Calculated properties

Formula & Case & Theory & Remark & Elastic constant C44 [GPa] & Elastic constant C55 [GPa] & Elastic constant C66 [GPa] \\
\hline
polar orthorhombic Hf$_{0.5}$Zr$_{0.5}$O$_{2}$ (space group 29) with cation-site Ca at 9.38% and compensating O vacancies on 4.69% of the O sublattice & 0 GPa, Zr$_{15}$Hf$_{14}$Ca$_{3}$O$_{61}$ quasirandom supercell, single configuration, single domain, 1-axis on the long axis, 3-axis on the polarization vector as defined from cubic fluorite & PBEsol & not checked against measurements; a more distorted form of the stress-free polar phase is lower & 64 & 54 & 78 \\
polar orthorhombic ZrO$_{2}$ (space group 29) with cation-site Lu at 6.25% and compensating O vacancies on 1.56% of the O sublattice & coherently strained (001) film, +2% biaxial, disorder represented by one Zr$_{30}$Lu$_{2}$O$_{63}$ quasirandom cell, single ferroelectric domain, 1-axis long, 3-axis parallel to the fluorite-referenced polarization & r2SCAN & not checked against measurements & 74 & 52 & 84 \\
ZrO$_{2}$ (Pca2₁) doped with Ce at 12.5% of the cation sublattice & coherently strained (001) film, -2% biaxial, disorder represented by one Zr$_{28}$Ce$_{4}$O$_{64}$ quasirandom cell, single ferroelectric domain, 1-axis long, 3-axis parallel to the fluorite-referenced polarization & r2SCAN & not checked against measurements & 83 & 84 & 124 \\
Y-doped polar orthorhombic (Pca2_1) Hf$_{0.5}$Zr$_{0.5}$O$_{2}$ with Y on 6.25% of cation sites, compensating vacancies on 1.56% and uncompensated vacancies on 1.56% of the O sites & 0 GPa, Hf$_{15}$Zr$_{15}$Y$_{2}$O$_{62}$ quasirandom supercell, single configuration, single domain, 1-axis on the long axis, 3-axis on the polarization vector as defined from cubic fluorite & LDA & not checked against measurements & 84 & 84 & 121 \\
polar orthorhombic Hf$_{0.5}$Zr$_{0.5}$O$_{2}$ (space group 29) with cation-site Ca at 6.25% and compensating O vacancies on 3.12% of the O sublattice & coherently strained (111) film, +2% biaxial, disorder represented by one Hf$_{15}$Zr$_{15}$Ca$_{2}$O$_{62}$ quasirandom cell, single ferroelectric domain, 1-axis long, 3-axis parallel to the fluorite-referenced polarization & r2SCAN & not checked against measurements & 71 & 49 & 81 \\
polar orthorhombic (Pca21) Hf0.5Zr0.5O2 with Te on 6.25% of the cation sites & stress-free, one quasi-random Hf15Zr15Te2O64 cell, single domain, axis 1 the long one and 3 along the polarization as counted from fluorite & HSE06 & not checked against measurements & 93 & 86 & 119 \\
polar orthorhombic (Pca21) Hf0.5Zr0.5O2 with Al on 12.5% of the cation sites and F on 6.25% of the anion sites & stress-free, one quasi-random Hf14Zr14Al4O60F4 cell, single domain, axis 1 the long one and 3 along the polarization as counted from fluorite & r2SCAN+rVV10 & not checked against measurements; a more distorted form of the stress-free polar phase is lower & 80 & 51 & 95 \\
ZrO$_{2}$ (Pca2₁) doped with Ti at 6.25% of the cation sublattice & coherently strained (001) film, -3% biaxial, disorder represented by one Zr$_{30}$Ti$_{2}$O$_{64}$ quasirandom cell, single ferroelectric domain, 1-axis long, 3-axis parallel to the fluorite-referenced polarization & LDA & not checked against measurements & 88 & 106 & 156 \\
Sc-doped polar orthorhombic (Pca2_1) HfO$_{2}$ with Sc on 6.25% of cation sites, compensating vacancies on 1.56% and uncompensated vacancies on 1.56% of the O sites & 0 GPa, Hf$_{30}$Sc$_{2}$O$_{62}$ quasirandom supercell, single configuration, single domain, 1-axis on the long axis, 3-axis on the polarization vector as defined from cubic fluorite & r2SCAN+rVV10 & not checked against measurements & 90 & 91 & 126 \\
HfO$_{2}$ (polar orthorhombic, Pca2_1) co-doped with Gd on 6.25% and Si on 3.12% of cation sites, with charge-compensating vacancies on 1.56% of the O sublattice & 0 GPa, Hf$_{29}$Gd$_{2}$SiO$_{63}$ quasirandom supercell, single configuration, single domain, 1-axis on the long axis, 3-axis on the polarization vector as defined from cubic fluorite & r2SCAN & not checked against measurements & 79 & 71 & 111 \\
polar o-ZrO$_{2}$ co-doped on the cation sublattice with La (6.25%) and Nb (6.25%) & 0 GPa, Zr$_{28}$La$_{2}$Nb$_{2}$O$_{64}$ quasirandom supercell, single configuration, single domain, 1-axis on the long axis, 3-axis on the polarization vector as defined from cubic fluorite & r2SCAN+rVV10 & not checked against measurements & 82 & 79 & 114 \\
polar orthorhombic (Pca21) HfO$_{2}$ with Sc on 12.5% of the cation sites and F on 6.25% of the anion sites & 0 GPa, Hf$_{28}$Sc$_{4}$O$_{60}$F$_{4}$ quasirandom supercell, single configuration, single domain, 1-axis on the long axis, 3-axis on the polarization vector as defined from cubic fluorite & r2SCAN & not checked against measurements & 90 & 87 & 124 \\
HfO$_{2}$ (Pca2₁) doped with Sn at 6.25% of the cation sublattice & coherently strained (001) film, +2% biaxial, disorder represented by one Hf$_{30}$Sn$_{2}$O$_{64}$ quasirandom cell, single ferroelectric domain, 1-axis long, 3-axis parallel to the fluorite-referenced polarization & r2SCAN+rVV10 & not checked against measurements & 91 & 68 & 111 \\
polar orthorhombic HfO$_{2}$ (space group 29) with cation-site In at 6.25% and compensating O vacancies on 1.56% of the O sublattice & coherently strained (001) film, 0% biaxial, disorder represented by one Hf$_{30}$In$_{2}$O$_{63}$ quasirandom cell, single ferroelectric domain, 1-axis long, 3-axis parallel to the fluorite-referenced polarization & r2SCAN+rVV10 & not checked against measurements & 92 & 89 & 126 \\
polar orthorhombic Hf$_{0.5}$Zr$_{0.5}$O$_{2}$ (space group 29) with cation-site Er at 6.25% and compensating O vacancies on 1.56% of the O sublattice & coherently strained (001) film, +2% biaxial, disorder represented by one Hf$_{15}$Zr$_{15}$Er$_{2}$O$_{63}$ quasirandom cell, single ferroelectric domain, 1-axis long, 3-axis parallel to the fluorite-referenced polarization & r2SCAN & not checked against measurements & 79 & 54 & 90 \\
polar o-phase of Hf$_{0.5}$Zr$_{0.5}$O$_{2}$ (Pca2₁) & coherently strained (101) film, +1% biaxial, disorder represented by one Hf$_{16}$Zr$_{16}$O$_{64}$ quasirandom cell, single ferroelectric domain, 1-axis long, 3-axis parallel to the fluorite-referenced polarization & PBEsol & not checked against measurements & 83 & 82 & 120 \\
HfO$_{2}$ (polar orthorhombic, Pca2_1) co-doped with Al on 6.25% and Ti on 3.12% of cation sites, with charge-compensating vacancies on 1.56% of the O sublattice & 0 GPa, Hf$_{29}$Al$_{2}$TiO$_{63}$ quasirandom supercell, single configuration, single domain, 1-axis on the long axis, 3-axis on the polarization vector as defined from cubic fluorite & r2SCAN+rVV10 & not checked against measurements & 76 & 61 & 107 \\
polar orthorhombic (Pca21) HfO2 with Ti on 6.25% of the cation sites & (001) film at -3% biaxial strain, one quasi-random Hf30Ti2O64 cell, single domain, axis 1 the long one and 3 along the polarization as counted from fluorite & PBEsol & not checked against measurements & 93 & 107 & 159 \\
polar o-ZrO$_{2}$ co-doped on the cation sublattice with Y (6.25%) and Ta (6.25%) & coherently strained (001) film, -2% biaxial, disorder represented by one Zr$_{28}$Y$_{2}$Ta$_{2}$O$_{64}$ quasirandom cell, single ferroelectric domain, 1-axis long, 3-axis parallel to the fluorite-referenced polarization & PBEsol & not checked against measurements & 83 & 93 & 136 \\
polar orthorhombic ZrO$_{2}$ (space group 29) with cation-site Sr at 6.25% and compensating O vacancies on 3.12% of the O sublattice & coherently strained (111) film, 0% biaxial, disorder represented by one Zr$_{30}$Sr$_{2}$O$_{62}$ quasirandom cell, single ferroelectric domain, 1-axis long, 3-axis parallel to the fluorite-referenced polarization & r2SCAN & not checked against measurements & 80 & 67 & 93 \\
polar orthorhombic ZrO$_{2}$ (space group 29) with cation-site Mn at 6.25% and compensating O vacancies on 3.12% of the O sublattice & 0 GPa, Zr$_{30}$Mn$_{2}$O$_{62}$ quasirandom supercell, single configuration, single domain, 1-axis on the long axis, 3-axis on the polarization vector as defined from cubic fluorite & LDA & not checked against measurements & 72 & 74 & 107 \\
polar orthorhombic (Pca21) HfO2 with Nd on 6.25% of the cation sites and compensating vacancies on 1.56% of the O sites & (001) film at -2% biaxial strain, one quasi-random Hf30Nd2O63 cell, single domain, axis 1 the long one and 3 along the polarization as counted from fluorite & r2SCAN & not checked against measurements & 93 & 91 & 134 \\
Ge-doped, O-deficient polar orthorhombic Pca2_1 Hf$_{0.5}$Zr$_{0.5}$O$_{2}$ with Ge on 3.12% of cation sites and uncompensated vacancies on 1.56% of O sites & 0 GPa, Zr$_{16}$Hf$_{15}$GeO$_{63}$ quasirandom supercell, single configuration, single domain, 1-axis on the long axis, 3-axis on the polarization vector as defined from cubic fluorite & r2SCAN+rVV10 & not checked against measurements & 89 & 87 & 121 \\
polar orthorhombic (Pca21) HfO2 with Zr on 75% of the cation sites & stress-free, one quasi-random Zr24Hf8O64 cell, single domain, axis 1 the long one and 3 along the polarization as counted from fluorite & HSE06 & not checked against measurements & 92 & 86 & 126 \\